Calculated properties

Task: estimate the r2SCAN+rVV10 result for the reaction Nb-O + CH3OH → Nb-OCH3 + H-O of one molecule with one Nb-O bond in Nb₂O₅ glass (at one 3.39 Å bond picked for a low transition state, with the attacked Nb bonded to 5 O, and the leaving O to 2 Nb at angles of 113° and 134° to the bond, at the transition state) (remark: a learned potential made the glass; other bonds change too; the attacked bond doesn't fully break).
Answer: partial charge of the attacked niobium from Bader analysis 2.80 e, net Bader charge on the departing O -1.23 e, Bader effective charge of the O atom originating from the molecule -1.19 e and net atomic charge of the transferred H from Bader analysis 0.65 e